First-principles data

[r²SCAN] wurtzite AlN (P63mc), B on Al's site next to Ge on Al's site, in its lowest form at each charge (remark: not checked against measurements): minimum eigenvalue of the elastic dipole tensor P(q = -1), electron chemical potential at the VBM (positive for a defect that expands the host) = -2.7 eV, elastic dipole tensor, middle principal component, q = -1, EF at VBM, positive if the defect expands the lattice = -0.6 eV, largest principal value of the elastic dipole tensor in charge state -1 with the Fermi level at the VBM (positive for lattice expansion) = 17.9 eV
[PBE0-D3(BJ) on r²SCAN+rVV10 geometries] x = 1.5 composition of a-SiOₓ modeled by Si44O66, reaction Si-O + H2O → Si-OH + H-O of one molecule with one Si-O bond, scissile bond of 1.63 Å chosen to give a low-energy product, attacked Si center 4-fold coordinated by O, departing O 2-fold by Si with a bond angle of 153° (remark: not checked against measurements; the glass is a bond-switching model): E(pre-reaction complex) − E(empty glass) − E(free molecule) = -0.55 eV
[ωB97M-V/SMD//B3LYP-D4] aqueous oxidation of the Si-As bond of SiH2(OH)-AsH2 (a cluster model of arsenic-doped silicon) by H2O2, 3 more waters included explicitly, 1 mol dm⁻³ etchant, oxidation proceeds stepwise (remark: this method missed its lab check; the change with temperature is unreliable): ΔG‡(80 °C, largest rise from reactants or any earlier minimum) = 115.3 kJ mol⁻¹, lg(k/s⁻¹) per bond from Eyring theory at 80 °C and c(etchant) = 1 mol/L = -4.2
[harmonic transition-state theory on rev-vdW-DF2] reaction Ti(C6H6)2* → Ti(cyclo[CCHCHCHCHCH])(C6H6)* + H* on Si-terminated C54-TiSi2(111) (remark: this method missed its lab check on barriers): log10 k_fwd (s⁻¹) at 200 °C = 7.8, log10 k_fwd (s⁻¹) at 300 °C = 8.6, log10 k_fwd (s⁻¹) at 400 °C = 9.2, log10 of the reverse rate constant in s⁻¹ at 300 °C, per site at unit coverages = 3.4, log10 of the reactive sticking coefficient at 300 °C = -0.4
[PBE0-D3(BJ)//ωB97X-D3(BJ)] gaseous WHF2, name: difluorohydridotungsten (remark: a ground state's spin is unsure): Eel(doublet) − Eel(quartet) = 0.26 eV
[r²SCAN+rVV10] unsupported 6-cation-layer (001) slab cleaved from ferroelectric o-ZrO2 (Pca21), polar axis c, 1×2 cell, with 2 × (OH⁻ added on the positive face and H⁺ added on the negative face), doped with 1 Si for Zr per 53 Å² cell, dopants in the middle layers (remark: not checked against measurements): ΔE_sol (reactant α-cristobalite, product m-ZrO2) = 1.159 eV per Si
[r²SCAN+rVV10] Br/Si(001)-(2×1), Br-covered everywhere but the reaction site, reaction AsH3(g) → AsH2* + H* (dissociative adsorption) at the two atoms of one dimer (bare Si and bare Si), slab model with a 2.36 nm² lateral cell: interatomic distance of the newly created As-Si bond in the reaction product = 2.39 Å, interatomic distance of the newly created H-Si bond in the reaction product = 1.49 Å
[PBE0-D3(BJ)] gaseous GeCl3(NHtBu): permanent electric dipole moment = 3.14 D, HOMO level = -7.64 eV, calculated E_LUMO − E_HOMO = 6.15 eV, ZPE = 375.4 kJ mol⁻¹, S°(298 K) = 472 J/(mol K), harmonic frequency of the mode with the highest IR intensity = 437 1/cm
[HSE06] Si substituting for In near the a-HfO2/a-In2O3 interface, a-In2O3 side of interface 1, d = 3.1 Å (remark: one site in one model; the glass itself may hold the carrier; includes a wider rearrangement of the stack; this method missed its lab check): (+3/+1) charge transition level above the VBM of amorphous In2O3 = 1.35 eV
[ωB97X-D3(BJ)] gaseous GeHI⁺, doublet, cation of: iodogermylene: ω_1 (harmonic, 3 modes in ascending order) = 308 1/cm, ω_2 (harmonic, 3 modes in ascending order) = 532 1/cm, ω_3 (harmonic, 3 modes in ascending order) = 2001 1/cm
[r²SCAN-D4//ωB97X-D3(BJ)] gas-phase dissociative ionization e⁻ + MoCl3(OiPr) → MoCl2(OiPr)⁺ + Cl + 2 e⁻ (remark: not checked against measurements): thermochemical reaction threshold ΔE(0 K) = 11.19 eV
[r²SCAN+rVV10] hydroxylated monoclinic HfO2(-111), with 2.3 terminal OH and 2.3 bridging OH per nm², Ru atom (in C5H5Ru; bonded to 5 C, and to 3 O and Hf of the surface) of the adsorbed product of the step O-H* + RuCp2 → O-Ru(C5H5)* + CpH, coverage 0.76 per nm² (remark: the product may have lower forms): distance from Ru to its nearest bonded C neighbour = 2.13 Å, d_max(Ru–C) = 2.15 Å, d_min(Ru_ads–O_surf) = 2.10 Å, longest Ru–O bond length to the surface = 2.24 Å, Ru(adsorbate)-Hf(surface) bond distance = 2.83 Å, z coordinate relative to the highest non-hydrogen atom of the slab without adsorbate = 0.2 Å
[binary-encounter-Bethe (BEB) theory on Hartree-Fock orbitals with an ωB97M-V threshold] gaseous ZrS, name: zirconium monosulfide (remark: not checked against measurements; its ionization threshold is unsure; Hartree-Fock's electronic state may differ from DFT's; a ground state's spin is unsure; spin-contaminated): 8 eV total electron ionisation (EI) cross-section = 0.517 Å², 10 eV total electron ionisation (EI) cross-section = 1.65 Å², 12 eV total electron ionisation (EI) cross-section = 3.46 Å², 15 eV total electron ionisation (EI) cross-section = 5.69 Å², 20 eV total electron ionisation (EI) cross-section = 8.12 Å², 30 eV total electron ionisation (EI) cross-section = 10.4 Å²
[transition-state theory on r²SCAN+rVV10] bare Mo(110), reaction [C4H10O3P]* + Mo(CO)6 → [C4H10O3P]Mo(CO)5* + CO at a full inhibitor layer of butylphosphonic acid (bound by BuPO3H2 → PC4H10O3* + ½ H2; 5.9 per nm²), less one molecule per cell,, 1.54 nm² cell, gas at 10 Pa (remark: not checked against measurements; from a constrained structure, not a true saddle; the final products' energy is unknown; the reference layer relaxed to a lower form; with estimated vibrations): log10 of the site-normalized net reaction rate in s⁻¹ at 150 °C, with competing channels neglected = -63.2, log10 of the site-normalized net reaction rate in s⁻¹ at 250 °C, with competing channels neglected = -51.8, log10 of the site-normalized net reaction rate in s⁻¹ at 350 °C, with competing channels neglected = -44.0
[RPBE on r²SCAN+rVV10 geometries] one Au atom on free-standing monolayer 1T-ZrS2 with two S vacancies, one in each face and as close as they can be (remark: not checked against measurements; the empty opening is metastable; leaving the opening costs more): barrier to cross the sheet from its landing position = 1.41 eV
[DLPNO-CCSD(T)/CBS//B3LYP-D4 plus ωB97M-V/SMD solvation with no outer waters] [Pt(H2O)4]²⁺ + C6H5N3 ⇌ [Pt(C6H5N3)(H2O)3]²⁺ + H2O in water, ligand, in any protonation state: benzotriazole (remark: the same calculation in ωB97M-V/SMD missed its lab check; the method's mean absolute error on like measurements is 9.5 log units): log10 of the stability constant at 25 °C = 12.0
[r²SCAN+rVV10//rev-vdW-DF2] decomposition of chemisorbed or physisorbed CH3CH2CH2 to surface-bound CH3CHCH2 and H on Al/Ni-terminated NiAl(110) (remark: the same calculation in rev-vdW-DF2 missed its lab check): barrier height from the adsorbed reactant to the transition state = 0.67 eV
[transition-state theory on optB88-vdW//r²SCAN+rVV10] a-TiO2 (4.1 OH/nm²), H2O adsorbed on a full inhibitor layer of acetylacetone (enol) (bound by Hacac + OH* → C5H7O2* + H2O; 2.0 per nm²), 1.46 nm² surface unit cell, gas-phase pressure of 10 Pa (remark: r2SCAN+rVV10 missed its lab check on layers' densities and losses; one patch of a glass that a learned potential made): common logarithm of the fraction of sites occupied by the intact molecule at equilibrium at 250 °C, disregarding reactions = -5.2
[HSE06] an O vacancy with added Cl near the interface of amorphous SiO2 on amorphous InGaZnO4 (model 2), 0.5 Å into the amorphous InGaZnO4 from interface 2 (remark: one site in one model; the defect moves or rebonds away from this site; a lower structure may be missing; includes a wider rearrangement of the stack; not checked against measurements): DFT reaction energy of passivation against Cl2 molecules, EF at mid-gap in amorphous InGaZnO4 (negative values exothermic) = -0.51 eV, ΔE_pass for HCl → passivated defect + 1/2 H2, EF at midgap of a-InGaZnO4 (negative = exothermic) = 0.47 eV
[ωB97M-V//ωB97X-D3(BJ)] gaseous LaCl2(SH), name: dichloro(sulfanyl)lanthanum (remark: not checked against measurements): vertical IE = 9.81 eV, adiabatic ionization energy = 8.95 eV, vertical electron affinity EA_v = 1.17 eV, AEA = 1.30 eV, VDE of the anion = 1.38 eV
[r²SCAN+rVV10] a single Mo adatom on Cu(100) with Ni in a quarter of its top layer (remark: functionals disagree on its spin; the added element's arrangement is assumed): place-exchange energy with a surface atom = -0.432 eV
[r²SCAN] amorphous In-Zn oxide (In:Zn = 1:5), Zn atom (bonded to 4 O at 1.93 to 2.05 Å) (the highest in coupling of 3 such), defect-free, quenched sample 2 (remark: such values missed their lab check; a learned potential made the glass; the sign means little, as η is near 1): ⁶⁷Zn quadrupole coupling constant (C_Q) = 25.1 MHz, EFG asymmetry parameter η = 0.91
[r²SCAN] GaAs (F-43m), O on As's site at the As core of the 30° Shockley partial, Burgers vector 1/6⟨112⟩, line along ⟨110⟩, glide plane (111), core structure: glide set, with its core atoms paired along the line, one defect per 16.0 Å of line (remark: this method missed its lab check in Si; includes the potential of a charged line, which depends on the cell): binding energy to the dislocation (positive = attractive) at a Fermi level 0.1 eV above the VBM = 1.01 eV, binding energy to the dislocation (positive = attractive) at a Fermi level 0.65 eV above the VBM = 2.11 eV
[transition-state theory with Eckart tunneling on ωB97M-V//ωB97X-D3(BJ)] gas-phase ligand exchange between MoO2Cl2 and SiH2I2 to form MoO2ClI and SiH2ClI (remark: not checked against measurements): log10(k∞/cm³ molecule⁻¹ s⁻¹) at 100 °C = -28.9, log10(k∞/cm³ molecule⁻¹ s⁻¹) at 200 °C = -26.0, log10(k∞/cm³ molecule⁻¹ s⁻¹) at 300 °C = -24.1, log10(k∞/cm³ molecule⁻¹ s⁻¹) at 400 °C = -22.8